Simulation summary

compound & symmetry & system & functional & remark & result \\
\hline
bare (110) surface of NiAl & - & ordered monolayer of the phosphonic acid C12H24F3O3P (R-PO(OH)2 → RPO3H* + ½ H2, R = 12,12,12-trifluorododecyl) & BEEF-vdW on rev-vdW-DF2 geometries & this kind of calculation missed its lab check & packing density with the lowest energy per molecule among 2.89, 3.46 and 4.33 4.33 molecules/nm² \\
W(110), with half a layer of O in threefold hollows (2×1) & - & band of the skeletal bend at N bonded to two C and two W (mixed with the rock of CH3 bonded to N; symmetric W-N stretch of N bonded to two C and two W; the higher in wavenumber of 2 such; one mode per cell) at the reacting site after the step SiMe3(NMe2) → SiMe3* + NMe2*, 1.1 nm² cell & DFT (PBEsol) & such values missed their lab check in r2SCAN+rVV10; the product may have lower forms & harmonic wavenumber 525 1/cm \\
monoclinic HfO2 & P21/c & Si on Hf's site next to Si on Hf's site, net spin 1 μB at charge -1 and 0 μB at charge -2 & HISS & one charge is never the lowest (negative U); the host also self-traps holes; such values missed their lab check & 0 K emission peak width (FWHM) for capture of a VBM hole by the -2 charge state 0.63 eV \\
SiH2CH3 adsorbed on Si-terminated CoSi2(111) precovered with 4.0 (Cp) per nm² & - & 1.49 nm² cell & rev-vdW-DF2 & the layer has a lower arrangement that the search missed & closest Si(ads)–Co(surf) contact 2.27 Å; shortest bond from adsorbate Si to surface Si 2.53 Å; closest H(ads)–Si(surf) contact 1.76 Å; max. C-H bond length (adsorbate) 1.10 Å; adsorbate C–Si bond length 1.90 Å; max. Si-H bond length (adsorbate) 1.65 Å \\
bare AlN(10-10) & - & surface Al atom (bonded to 3 N, and to O of the adsorbate; level with the adsorbate-free surface's top heavy atom; Al-N 1.78 to 1.91 Å, Al-adsorbate O 1.82 Å) beside intact adsorbed Mo(CO)6, coverage 1.08 per nm² & r2SCAN on r2SCAN+rVV10 geometries & a bond of the surface opens & net Bader charge of the aluminum atom in the ground state 2.42 e; Bader atomic charge q(Al) in the core-hole final state, hole charge counted 2.75 e \\
BH3 adsorbed on a (10-15) ruthenium surface already carrying 1.8 acetylacetonate groups per square nanometer & - & 1.69 nm² cell, acac: acetylacetonate & rev-vdW-DF2 & - & q_ads (Bader) -0.34 e; ΔΦ (after minus before adsorption) -0.01 eV; upper end of the adsorbate's harmonic vibrational spectrum 2041 1/cm \\
wurtzite gallium mononitride & - & substitutional Ca impurity at the Ga site next to a substitutional In impurity at the Ga site (Ca_Ga–In_Ga), charge 0, spin 1/2, about C1 symmetry, nucleus: Ca with 4 N at 2.20 to 2.26 Å, part of the defect, 2.26 Å from the atom with the most spin & DD-PBE0 on HSE06 geometries & the isotropic part lacks core polarization & ⁴³Ca Fermi contact coupling -5.81 MHz; anisotropic ⁴³Ca hyperfine constant b (A∥ = a + 2b) -6.99 MHz \\
ordered AlSb0.125As0.875 & F-43m, cubic & substitutional Cl impurity at the As site (Cl_As), an ordered alloy, on the 24g site with 4 Al neighbours at a mean 2.47 Å & DD-RSH-CAM & - & nearest-neighbour Cl–Al distance, charge state +2 2.43 Å; off-centre displacement of the Cl atom at charge +2 0.29 Å; nearest-neighbour Cl–Al distance, charge state 0 2.35 Å; off-centre displacement of the Cl atom at charge 0 0.99 Å \\